a Si vacancy with added 4 H near the interface of SiO2 on the polar faces of 4H-SiC (0.7 Å into the 4H-SiC from interface 1, the Si face, (0001), of 4H-SiC against SiO2) was studied in DFT-HSE06 (remark: one site in one model; one charge is only metastable; the defect moves or rebonds away from this site; includes a wider rearrangement of the stack; its depth differs with its charge; this method missed its lab check), where its transition level above valence band of 4H-SiC (+4/0) equals -0.93 eV.